Computed values

Compound  Space group  Theory  Remark  Result  experimental value
AgZn2AlSe4  I-42m, No. 121  HSE06  -  calculated band gap 2.21 eV  -
cubic germanium monotelluride(111) surface  Fm-3m, No. 225  r²SCAN  perhaps lowered by a distortion  surface formation energy 0.22 J/m^2  -
Ca3CdO4  Cmmm, No. 65  perturbation theory (r²SCAN)  -  AMSET input high-frequency relative permittivity 3.9  -
half-Heusler TaRhSn  -  perturbation theory (r²SCAN)  -  AMSET input high-frequency relative permittivity 18.3  -
BaPt(010) surface  Cmcm, No. 63  r²SCAN  -  surface formation energy 0.40 J/m^2  -
BaSnSb2(111) surface  I4/mcm, No. 140  r²SCAN+rVV10  -  electron work function 3.52 eV  -
calcium tin oxide (CaSnO3)  Pnma, No. 62  r²SCAN+rVV10  -  density ρ 5.60 g/cm³; signed distance to the hull of all other phases (positive above) -31 meV/atom; cohesive energy 5.42 eV atom⁻¹  density 5.572 g/cm³ (perovskite type, X-ray cell volume)
LaYO2(O2)  Cm, No. 8  HSE06  -  mean atomic volume 14.1 Å3/atom  -